crystal; space group; case; functional; result
CsEuI3; #62; -; PBE; calculated smallest valence-to-conduction band separation at the same k-point 1.25 eV
LaFe2Si2; #139; without spin polarization; r2SCAN; heat of formation -0.42 eV per atom